Within HSE06, osmium incorporated on the aluminum sublattice in sapphire (aluminium oxide) (charge -2, spin 1/2, about C1 symmetry, nucleus: Al with 6 O at 1.74 to 2.05 Å, 3.53 Å from the atom with the most spin) (remark: this charge is never the stable one; the isotropic part lacks core polarization) is found to have an aluminum-27 A-tensor principal value closest to zero of 5.21 MHz, a ²⁷Al principal hyperfine constant A_ii (middle in magnitude) of 5.94 MHz and a largest-magnitude principal component of A(²⁷Al) of 8.08 MHz.